Simulation summary

Calculations on AB-type thermal ALD of Rh on Rh(211) (A = Rh(EtCp)(COD), B = NH3) (doses: 10 Pa for 2 s then 100 Pa for 10 s, with 5 s purges, cod: 1,5-cyclooctadiene) with a mean-field microkinetic model on rev-vdW-DF2 (worse than guessing on published processes) (remark: this model missed its lab check; every site acts as a step edge in the model; the precursor already loosens a ligand as it lands; the model has no sink for the precursor's carbon, so any that stays limits growth; no growth of Rh, with solid C favoured; that may be false, as this functional puts deposition too far uphill) yield a net Rh growth per cycle at 100 °C of 0.00 atoms/nm², a net Rh growth per cycle at 200 °C of 0.00 atoms/nm² and a net Rh growth per cycle at 300 °C of 0.00 atoms/nm².